First-principles data

formula & symmetry & functional & bulk modulus K [GPa] \\
\hline
KLiCdSe$_{2}$ & #156 & PBEsol & 31 \\